- HfC in Fm-3m, dissolved Ta, rich limits set by the pure elements or spontaneous vacancies, ignoring other compounds: RPBE on r2SCAN geometries (remark: not checked against measurements) equilibrium activation energy for diffusion by the interstitial mechanism, relative to its most stable site (Hf-rich limit) 11.61 eV, equilibrium activation energy for diffusion by the interstitial mechanism, relative to its most stable site (C-rich limit) 12.73 eV
- ZrN in Fm-3m, Os dissolved, rich limits set by the pure elements or spontaneous vacancies, ignoring other compounds: DFT (r2SCAN) (remark: not checked against measurements) equilibrium activation energy for diffusion by the interstitial mechanism, relative to its most stable site (Zr-rich limit) 5.71 eV, equilibrium activation energy for diffusion by the interstitial mechanism, relative to its most stable site (N-rich limit) 6.81 eV
- Ti5Si3 in P6_3/mcm, V dissolved, rich limits set by the pure elements or spontaneous vacancies, ignoring other compounds: RPBE on r2SCAN geometries (remark: not checked against measurements) equilibrium activation energy for diffusion by the interstitial mechanism, relative to its most stable site (Ti-rich limit) 2.77 eV, equilibrium activation energy for diffusion by the interstitial mechanism, relative to its most stable site (Si-rich limit) 3.97 eV
- RuSi in Pm-3m, dissolved Cd, rich limits set by the pure elements or spontaneous vacancies, ignoring other compounds: RPBE on r2SCAN geometries (remark: not checked against measurements; this route is in doubt) equilibrium activation energy for diffusion by the interstitial mechanism, relative to its most stable site (Ru-rich limit) 8.65 eV, equilibrium activation energy for diffusion by the interstitial mechanism, relative to its most stable site (Si-rich limit) 8.17 eV
- MoC in P-6m2, Fe dissolved, rich limits set by the pure elements or spontaneous vacancies, ignoring other compounds: DFT (r2SCAN) (remark: not checked against measurements) equilibrium activation energy for diffusion by the interstitial mechanism, relative to its most stable site (Mo-rich limit) 5.20 eV, equilibrium activation energy for diffusion by the interstitial mechanism, relative to its most stable site (C-rich limit) 5.63 eV
- WSi2 in I4/mmm, dissolved Ga, rich limits set by the pure elements or spontaneous vacancies, ignoring other compounds: optB86b-vdW on r2SCAN geometries (remark: not checked against measurements; may not be converged with the cell's size; a lower, disordered structure isn't counted; this route is in doubt) equilibrium activation energy for diffusion by the interstitial mechanism, relative to its most stable site (W-rich limit) 6.65 eV, equilibrium activation energy for diffusion by the interstitial mechanism, relative to its most stable site (Si-rich limit) 6.19 eV
- Zr in P6_3/mmc, Cr dissolved: RPBE on r2SCAN geometries (remark: the same calculation in r2SCAN missed its lab check) equilibrium E_a for interstitial diffusion, from the ground-state site 1.23 eV
- ZrB2 in P6/mmm, Cd dissolved, rich limits set by the pure elements or spontaneous vacancies, ignoring other compounds: RPBE on r2SCAN geometries (remark: not checked against measurements; may not be converged with the cell's size; this route is in doubt) equilibrium activation energy for diffusion by the interstitial mechanism, relative to its most stable site (Zr-rich limit) 10.54 eV, equilibrium activation energy for diffusion by the interstitial mechanism, relative to its most stable site (B-rich limit) 12.94 eV
- Mo2C in Pbcn, dissolved Si, rich limits set by the pure elements or spontaneous vacancies, ignoring other compounds: RPBE on r2SCAN geometries (remark: not checked against measurements) equilibrium activation energy for diffusion by the interstitial mechanism, relative to its most stable site (Mo-rich limit) 3.07 eV, equilibrium activation energy for diffusion by the interstitial mechanism, relative to its most stable site (C-rich limit) 3.34 eV
- VN in P-6m2, dissolved Rh, rich limits set by the pure elements or spontaneous vacancies, ignoring other compounds: PBEsol on r2SCAN geometries (remark: not checked against measurements) equilibrium activation energy for diffusion by the interstitial mechanism, relative to its most stable site (V-rich limit) 8.90 eV, equilibrium activation energy for diffusion by the interstitial mechanism, relative to its most stable site (N-rich limit) 11.66 eV
- Ta4N5 in I4/m, Ru dissolved, rich limits set by the pure elements or spontaneous vacancies, ignoring other compounds: PBEsol on r2SCAN geometries (remark: not checked against measurements; this route is in doubt) equilibrium activation energy for diffusion by the interstitial mechanism, relative to its most stable site (Ta-rich limit) 5.69 eV, equilibrium activation energy for diffusion by the interstitial mechanism, relative to its most stable site (N-rich limit) 6.46 eV
- TaSi2 in P6_222, Rh dissolved, rich limits set by the pure elements or spontaneous vacancies, ignoring other compounds: DFT (r2SCAN) (remark: not checked against measurements) equilibrium activation energy for diffusion by the interstitial mechanism, relative to its most stable site (Ta-rich limit) 4.16 eV, equilibrium activation energy for diffusion by the interstitial mechanism, relative to its most stable site (Si-rich limit) 4.46 eV